First-principles data

## HfLiPbRh (F-43m)
DFT (PBEsol) results
remark: without LO-TO splitting
top optical phonon: 371 cm⁻¹

## LaLuS2 (P4/mmm)
MACE-MPA-0 (machine-learned potential) results
remark: without LO-TO splitting
top optical phonon: 286 cm⁻¹

## full-Heusler AlCo₂Fe, uniaxial [001] strain of -3.6%, laterally clamped
DFT (r2SCAN) results
remark: without LO-TO splitting
top optical phonon: 390 cm⁻¹

## hcp aluminum
EAM (force field) results
remark: without LO-TO splitting
top optical phonon: 290 cm⁻¹

## CrCu₂O₂ (P-3m1)
DFT (r2SCAN) results
remark: not the ground state; without LO-TO splitting
top optical phonon: 631 cm⁻¹

## Cl₄La₄SSe₃ (Pm), +1.2% (001) biaxial strain
DFT (PBEsol) results
remark: without LO-TO splitting
top optical phonon: 243 cm⁻¹

## Ga₃InS₂Te₂ (P3m1), sheared by +1.12% between the [1-100] and [11-20] axes
r²SCAN+D3(BJ) results
remark: without LO-TO splitting
top optical phonon: 303 cm⁻¹

## AlAs₃Ga₄N₂ (C2), at 12 gigapascals
PET-OMAD-S (machine-learned potential) results
remark: without LO-TO splitting
top optical phonon: 688 cm⁻¹